First-principles data

We ran TASK on r2SCAN geometries on BP (F-43m) with S on 6.25% of the P sites (2.7×10²¹ cm⁻³) (periodic array of neutral dopants, at the undoped r2SCAN lattice, no spin-orbit coupling) (remark: not checked against measurements) and found that its folding-corrected band slope dE/dk at the Fermi surface relative to the undoped band's is 0.98, its Bloch spectral weight of the unfolded band at the Fermi level E_F is 94 %, its projection of the band onto S atoms at the Fermi surface is 7.0 % and its site-projected band weight at the Fermi surface (replaced atom, before doping) is 3.9 %.

We ran transition-state theory on r2SCAN+rVV10 with PBEsol's prefactor on a single Mo adatom at a close-packed step of Ta(110) (remark: this method missed its lab check on barriers; the program warned about an electronic state; the slab's magnetism may be an artefact) and found that its per-path rate constant for interlayer hopping down the step at 25 °C is 6.2e-25 s⁻¹, its per-path rate constant for interlayer hopping down the step at 100 °C is 1.4e-17 s⁻¹, its per-path rate constant for interlayer hopping down the step at 250 °C is 3.6e-09 s⁻¹ and its per-path rate constant for interlayer hopping down the step at 400 °C is 0.00016 s⁻¹.